First-principles data

Ir(CH₂CHCH) on the (100) surface of iridium by rev-vdW-DF2 → shortest bond from adsorbate Ir to surface Ir 2.56 Å, shortest bond from adsorbate C to surface Ir 2.09 Å, longest C-H bond length within the adsorbate 1.10 Å, longest Ir-C bond length within the adsorbate 2.22 Å, longest C-C bond length within the adsorbate 1.49 Å